DFT results

r2SCAN+rVV10 predicts that Zn2Al2S5 (P21) has a density of 3.12 g/cm³, an energy above competing phases of 30 meV/atom and a cohesive energy of 4.04 eV/atom.

r2SCAN predicts that Sr3Cu2O5 (Immm) (no spin) has a density of 5.60 g/cm³, a cohesive energy of 4.88 eV/atom and a states at Fermi level of 0.212 per eV per atom.

r2SCAN gives Sr3Al2O6 (C2/m, No. 12) a density of 3.47 g/cm³, an energy above competing phases of 244 meV/atom and a cohesive energy of 5.66 eV/atom.

r2SCAN gives ZnMn3O7 (R-3, No. 148) a density of 4.86 g/cm³, an energy above competing phases of 27 meV/atom and a cohesive energy of 4.76 eV/atom.

r2SCAN predicts that SnNbSe2 (P-6m2) has a density of 6.46 g/cm³, an energy above competing phases of 24 meV/atom and a states at Fermi level of 0.31 per eV per atom.

r2SCAN gives ScCoSi3 (Cmmm, No. 65) a density of 4.15 g/cm³, an energy above competing phases of 19 meV/atom, a cohesive energy of 5.12 eV/atom and a states at Fermi level of 0.42 per eV per atom.

r2SCAN+rVV10 predicts that Ag2CdSiTe4 (I-42m, No. 121) has a density of 5.81 g/cm³, an energy above competing phases of 13 meV/atom and a cohesive energy of 2.99 eV/atom.

r2SCAN gives rock-salt PaC a density of 12.27 g/cm³, an energy above competing phases of -52 meV/atom, a cohesive energy of 7.57 eV/atom and a states at Fermi level of 0.77 per eV per atom.